DFT results

r²SCAN gives orthorhombic HfZr in Pmma a net magnetization of 0.00 μ_B/atom. r2SCAN+rVV10 gives Na4SrAs2 in R-3m (remark: without LO-TO splitting) a highest optical phonon frequency at Γ of 234 cm-1. isotropic Eliashberg theory in PBEsol gives tetragonal W2Si in I4/mcm an isotropic Eliashberg Tc of 2.1 K. r2SCAN+D4 predicts that orthorhombic WSb2O6 in Fmm2 has a theoretical density of 6.94 g/cm^3 and a decomposition energy (negative if stable) of 16 meV atom⁻¹. Experiment gives WSb2O6 (tungstibite, P21212) a density of 6.9 g/cm³ (single crystal).